Al₁₀Cu₃Zr₂ [P4/mmm] / DFT (r2SCAN) / net magnetization: 0.0 μB per atom
BePt(100) [P4/mmm] / DFT-PBE / surface energy: 1.8 J m⁻²